First-principles data

Formula; Space group; System; Functional; Remark; Result
OH-terminated α-cristobalite SiO2(101) with 4.9 OH nm⁻² as single silanols; -; "reaction O-GeF3* + H2O → O-GeF2(OH)* + HF (co-reactant's ligand exchange; following O-H* + GeF4 → O-GeF3* + HF; the grafted Ge is bonded to one O of the surface), 1.63 nm² surface cell"; transition-state theory on RPBE//r2SCAN+rVV10; "r2SCAN+rVV10 missed its lab check on barriers; a higher saddle may lie on the way"; "decadic logarithm of the rate of passage over the barrier (s⁻¹ per empty site) starting from gas at 1 Torr and 100 °C -3.5; decadic logarithm of the rate of passage over the barrier (s⁻¹ per empty site) starting from gas at 1 Torr and 200 °C -2.8; decadic logarithm of the rate of passage over the barrier (s⁻¹ per empty site) starting from gas at 1 Torr and 300 °C -2.3; decadic logarithm of the rate of passage over the barrier (s⁻¹ per empty site) starting from gas at 1 Torr and 400 °C -1.9"
monoclinic HfO2; P21/c; C on O's site next to Mg on Hf's site, charge -1, spin 1/2, on the O site with 3 Hf at a mean 2.08 Å, about C1 symmetry, nucleus: O with 4 Hf at 2.15 to 2.22 Å, 2.65 Å from the atom with the most spin; hybrid DFT (HSE06); this charge is never the stable one; "smallest-magnitude principal value of the ¹⁷O hyperfine tensor -10.7 MHz; oxygen-17 hyperfine interaction tensor eigenvalue with the middle absolute value -10.9 MHz; ¹⁷O principal hyperfine coupling constant (largest in magnitude) -26.3 MHz; core-polarization contribution to the ¹⁷O isotropic hyperfine coupling constant 3.85 MHz"